Simulation summary

formula	symmetry	system	theory	result
Hg4Se5Sn	I4/mmm	-	GGA-PBEsol	elastic stiffness constant C33 101.2 GPa; elastic stiffness constant C44 19.72 GPa; polycrystalline Poisson's ratio ν (Hill average) 0.343; speed of sound (longitudinal, polycrystalline) 3.276 km/s; aggregate shear-wave velocity VS 1.600 km/s; Debye temperature (elastic) 187.3 K
AsBiMg2Na2	P4mm	-	GGA-PBEsol	elastic stiffness constant C33 54.97 GPa; elastic stiffness constant C44 13.74 GPa; polycrystalline Poisson's ratio ν (Hill average) 0.257; speed of sound (longitudinal, polycrystalline) 3.598 km/s; aggregate shear-wave velocity VS 2.057 km/s; Debye temperature (elastic) 231.0 K
MoNbP3Ti	R3	-	GGA-PBEsol	elastic stiffness constant C33 410.4 GPa; elastic stiffness constant C44 195.9 GPa; polycrystalline Poisson's ratio ν (Hill average) 0.233; speed of sound (longitudinal, polycrystalline) 7.667 km/s; aggregate shear-wave velocity VS 4.522 km/s; Debye temperature (elastic) 607.4 K
VW2NbSi8	P4/mmm	-	GGA-PBEsol	elastic stiffness constant C33 486.6 GPa; elastic stiffness constant C44 211.3 GPa; polycrystalline Poisson's ratio ν (Hill average) 0.176; speed of sound (longitudinal, polycrystalline) 7.574 km/s; aggregate shear-wave velocity VS 4.750 km/s; Debye temperature (elastic) 655.3 K
Mg2Pd3Sb	P-3m1	-	GGA-PBEsol	elastic stiffness constant C33 203.2 GPa; elastic stiffness constant C44 31.77 GPa; intraband plasma frequency ωp (isotropic average) 5.748 eV; ħω_p,ab 5.710 eV; intraband plasma frequency ωp (E ∥ c) 5.823 eV; directionally averaged resistivity–mean free path product 11.79 10⁻¹⁶ Ω m²
CoMo2	I4/mcm	-	GGA-PBEsol	elastic stiffness constant C33 470.9 GPa; elastic stiffness constant C44 134.5 GPa; intraband plasma frequency ωp (isotropic average) 4.184 eV; ħω_p,ab 3.948 eV; intraband plasma frequency ωp (E ∥ c) 4.619 eV; directionally averaged resistivity–mean free path product 8.425 10⁻¹⁶ Ω m²
HfZnZr4	P4/mmm	-	GGA-PBEsol	elastic stiffness constant C33 128.2 GPa; elastic stiffness constant C44 47.68 GPa; intraband plasma frequency ωp (isotropic average) 4.000 eV; ħω_p,ab 4.411 eV; intraband plasma frequency ωp (E ∥ c) 3.014 eV; directionally averaged resistivity–mean free path product 11.23 10⁻¹⁶ Ω m²
As2Cd	I4122	at 4.5 GPa	GGA-PBEsol	elastic stiffness constant C33 121.1 GPa; elastic stiffness constant C44 35.23 GPa; polycrystalline Poisson's ratio ν (Hill average) 0.383
ordered AlP0.2Sb0.8	R3m	-	GGA-PBEsol	elastic stiffness constant C33 113.0 GPa; elastic stiffness constant C44 26.85 GPa; polycrystalline Poisson's ratio ν (Hill average) 0.276; calculated Vickers hardness (empirical relation) 4.603 GPa; speed of sound (longitudinal, polycrystalline) 4.990 km/s; aggregate shear-wave velocity VS 2.778 km/s
CaIrTa	P4/nmm	-	GGA-PBEsol	elastic stiffness constant C33 96.51 GPa; elastic stiffness constant C44 30.10 GPa; intraband plasma frequency ωp (isotropic average) 3.963 eV; ħω_p,ab 4.654 eV; intraband plasma frequency ωp (E ∥ c) 1.948 eV; directionally averaged resistivity–mean free path product 15.26 10⁻¹⁶ Ω m²
ordered Ga0.2Sc0.8N	I-4	-	GGA-PBEsol	elastic stiffness constant C33 182.1 GPa; elastic stiffness constant C44 70.49 GPa; highest zone-center phonon frequency of the computed cell 599.9 1/cm; polycrystalline Poisson's ratio ν (Hill average) 0.365; speed of sound (longitudinal, polycrystalline) 7.406 km/s; aggregate shear-wave velocity VS 3.411 km/s
ZrTa2AlC2	P63/mmc	-	GGA-PBEsol	elastic stiffness constant C33 350.6 GPa; elastic stiffness constant C44 167.5 GPa; polycrystalline Poisson's ratio ν (Hill average) 0.221; speed of sound (longitudinal, polycrystalline) 6.262 km/s; aggregate shear-wave velocity VS 3.746 km/s; Debye temperature (elastic) 515.7 K
ScZrO	P4/nmm	-	HSE	elastic stiffness constant C33 166.6 GPa; elastic stiffness constant C44 76.55 GPa; polycrystalline Poisson's ratio ν (Hill average) 0.274; speed of sound (longitudinal, polycrystalline) 6.418 km/s; aggregate shear-wave velocity VS 3.583 km/s; Debye temperature (elastic) 479.6 K
MgO4Se	I-4	-	GGA-PBEsol	elastic stiffness constant C33 15.75 GPa; elastic stiffness constant C44 5.58 GPa; polycrystalline Poisson's ratio ν (Hill average) 0.273; speed of sound (longitudinal, polycrystalline) 2.897 km/s; aggregate shear-wave velocity VS 1.619 km/s; Debye temperature (elastic) 202.2 K
CHf2P	P63/mmc	-	GGA-PBEsol	elastic stiffness constant C33 379.2 GPa; elastic stiffness constant C44 172.3 GPa; polycrystalline Poisson's ratio ν (Hill average) 0.223; speed of sound (longitudinal, polycrystalline) 5.747 km/s; aggregate shear-wave velocity VS 3.432 km/s; Debye temperature (elastic) 460.6 K
AgInGe2O6	R3	-	GGA-PBEsol	elastic stiffness constant C33 237.9 GPa; elastic stiffness constant C44 67.00 GPa; polycrystalline Poisson's ratio ν (Hill average) 0.293; speed of sound (longitudinal, polycrystalline) 6.118 km/s; aggregate shear-wave velocity VS 3.308 km/s; Debye temperature (elastic) 500.8 K
Ga2LiNaS4	I-4	-	GGA-PBEsol	elastic stiffness constant C33 39.80 GPa; elastic stiffness constant C44 25.80 GPa; highest zone-center phonon frequency of the computed cell 361.5 1/cm; polycrystalline Poisson's ratio ν (Hill average) 0.337; speed of sound (longitudinal, polycrystalline) 4.604 km/s; aggregate shear-wave velocity VS 2.281 km/s
Hf2OTi2	P4/mmm	-	HSE	elastic stiffness constant C33 278.0 GPa; elastic stiffness constant C44 117.2 GPa; polycrystalline Poisson's ratio ν (Hill average) 0.253; speed of sound (longitudinal, polycrystalline) 5.256 km/s; aggregate shear-wave velocity VS 3.023 km/s; Debye temperature (elastic) 395.6 K
B3CNi8	P422	-	r²SCAN	elastic stiffness constant C33 367.5 GPa; elastic stiffness constant C44 60.75 GPa; polycrystalline Poisson's ratio ν (Hill average) 0.352; speed of sound (longitudinal, polycrystalline) 6.869 km/s; aggregate shear-wave velocity VS 3.278 km/s; Debye temperature (elastic) 537.9 K
GaNaS2	I4/mcm	-	GGA-PBEsol	elastic stiffness constant C33 100.7 GPa; elastic stiffness constant C44 3.84 GPa; highest zone-center phonon frequency of the computed cell 382.0 1/cm; polycrystalline Poisson's ratio ν (Hill average) 0.334
Au3CuTa4Zr4	I4mm	-	GGA-PBEsol	elastic stiffness constant C33 237.4 GPa; elastic stiffness constant C44 70.53 GPa; polycrystalline Poisson's ratio ν (Hill average) 0.336; speed of sound (longitudinal, polycrystalline) 4.269 km/s; aggregate shear-wave velocity VS 2.121 km/s; Debye temperature (elastic) 268.9 K
WNi3Ga2	P4/mmm	-	GGA-PBEsol	elastic stiffness constant C33 229.2 GPa; elastic stiffness constant C44 121.8 GPa; polycrystalline Poisson's ratio ν (Hill average) 0.342; speed of sound (longitudinal, polycrystalline) 5.202 km/s; aggregate shear-wave velocity VS 2.551 km/s; Debye temperature (elastic) 370.7 K
B2Nb4PSn	P-6m2	-	GGA-PBEsol	elastic stiffness constant C33 316.9 GPa; elastic stiffness constant C44 156.0 GPa; polycrystalline Poisson's ratio ν (Hill average) 0.249; speed of sound (longitudinal, polycrystalline) 6.703 km/s; aggregate shear-wave velocity VS 3.875 km/s; Debye temperature (elastic) 519.7 K
LaP2Zn2	I4/mmm	-	HSE	elastic stiffness constant C33 144.8 GPa; elastic stiffness constant C44 29.77 GPa; polycrystalline Poisson's ratio ν (Hill average) 0.272; speed of sound (longitudinal, polycrystalline) 4.901 km/s; aggregate shear-wave velocity VS 2.742 km/s; Debye temperature (elastic) 341.5 K